| Crystal | Space group | System | Theory | Remark | Result |
|---|---|---|---|---|---|
| substitutional Mn (on Ti) at the (011) twin interface in Strukturbericht C54 TiSi2 | - | 3.53 solutes/nm², a < b < c setting | r2SCAN meta-GGA | the solute's site lies off the boundary plane; the functionals differ on the solute's moment | magnetic moment of the Mn solute 2.29 Bohr magnetons |
| single H atom on a pristine freestanding hexagonal SiO2 bilayer | - | at the penetration transition state | RPBE-D3(0) on r²SCAN+rVV10 geometries | - | total spin moment M_s 1 Bohr magnetons |
| AlFI2(ads) → AlI2(ads) + F(ads) on CoAl(110) with mixed Al/Co termination | - | - | rev-vdW-DF2 | the barrier may be too low, as DFT didn't follow the whole path | Al-F bond length in the transition state (breaking bond) 2.91 angstrom; ν_imag of the transition state (magnitude, slab frozen) 99 1/cm; net Bader charge on the adsorbate in the activated complex -0.79 e; ZPVE correction to the forward barrier height -0.04 eV |
| gas-phase ion-pair formation e⁻ + Si(allyl)(OMe)3 → Si(allyl)(OMe)2⁺ (rearranged) + OCH3⁻ + e⁻ | - | - | ωB97M-V//ωB97X-D3(BJ) | not checked against measurements | thermochemical threshold E_th(0 K) 9.57 eV |
| aqueous half-reaction [WO(OH)3(H2O)2] + e⁻ ⇌ [W(OH)5(H2O)]⁻ | - | - | ωB97M-V/C-PCM//B3LYP-D4 with no outer waters and a literature proton hydration energy | the same calculation in ωB97M-V/SMD missed its lab check | standard half-cell reduction potential versus SHE -1.34 V |
| a-InGaO (In:Ga = 1:5) | - | O atom (bonded to 3 Ga; 3.94 Å from the defect) at an O vacancy holding two H (charge 0; as two H on metals; the missing O was bonded to 1 In and 3 Ga; nearest metals Ga at 2.1 Å, Ga at 2.1 Å, In at 2.3 Å, Ga at 2.8 Å and In at 3.5 Å) | r2SCAN meta-GGA | not checked against measurements; a learned potential made the glass; with the core hole its sign may differ | initial-state contribution to the O 1s binding energy shift from the average over O atoms in the defect-free film -0.34 eV; ΔE_B(O 1s, initial state) with respect to the same site in the defect-free cell 0.06 eV |
| a-GaZnO (Ga:Zn = 1:5) | - | O atom (bonded to 4 Zn; 3.38 Å from the defect) at interstitial H (charge +1; as a hydroxyl; nearest metals Zn at 2.4 Å, Zn at 2.5 Å, Zn at 2.5 Å, Zn at 2.6 Å and Zn at 2.6 Å) | LAK on r²SCAN geometries | such values missed their lab check; a learned potential made the glass | ¹⁷O QCC (C_Q) -1.98 MHz |
| a Ga dangling bond (backed by three N) near the interface of SiO2 on the polar faces of Al0.25Ga0.75N | - | 0.6 Å into the Al0.25Ga0.75N from interface 1, the metal face, (0001), of Al0.25Ga0.75N against SiO2, total charge 0, reaction: Ga• + HF → Ga-F + H | HSE06 hybrid DFT | one path at one site in one model; the released atom ends up bonded, not free; an end point may not be fully relaxed; the start is hardly a minimum; not checked against measurements | IS energy referenced to the separated reactants, neutral dangling bond and gas-phase HF -0.43 eV |
| 3C-SiC | F-43m | Cr substitutional on C, 1 × 10²⁰ defects per cm³ in the +1 charge state, 3 unpaired spins each, chromium displaced to an interstitial-like position next to its vacated site, excluding scattering by free carriers | HSE06 (partly with r²SCAN force constants) + T-matrix and Boltzmann transport | the same calculation in r2SCAN missed its lab check on dopants that give free carriers; the defect's scattering is probably a little low; leaves out scattering by the defect's spin or reorientation; may not be converged in the phonon mesh | lattice thermal conductivity at 300 K with a boundary scattering length of 20 nm 26.1 W/(m K); lattice thermal conductivity at 300 K with a boundary scattering length of 100 nm 49.6 W/(m K); lattice thermal conductivity at 300 K with a boundary scattering length of 1000 nm 76.8 W/(m K) |
| bare Ru(0001) slab | - | bis(ethylcyclopentadienyl)ruthenium adsorbed on a full inhibitor layer of butanethiol (bound by BuSH → C4H9S* + ½ H2; 5.7 per nm²), less one molecule per cell,, slab cell with a surface area of 1.57 nm² | transition-state theory on rev-vdW-DF2//r²SCAN+rVV10 | not checked against measurements; with estimated vibrations | decadic logarithm of the molecular desorption rate constant in s⁻¹ at 150 °C 12.3 |
| theta-Al2O3 (-201) slab model (space group C2/m, 6 cation layers, no substrate) | - | Miller indices referred to a 11.8 × 2.9 × 5.6 Å cell, clean surface | one-shot HSE06 on r²SCAN+rVV10 orbitals and geometries | not checked against measurements | surface energy (mean of both faces) 1.26 J/m2; energy relative to the bulk α (corundum, R-3c) phase 313.8 meV per cation; energy of the crystal that it was cut from relative to the bulk α (corundum, R-3c) phase 45.1 meV per cation |
| am-InGaZnO4 | - | O atom (bonded to 1 In and 3 Zn at 1.91 to 2.13 Å), melt-quench model no. 1, without defects | r2SCAN meta-GGA | such values missed their lab check; a learned potential made the glass | ¹⁷O QCC (C_Q) -1.23 MHz; electric-field-gradient (EFG) asymmetry η 0.11 |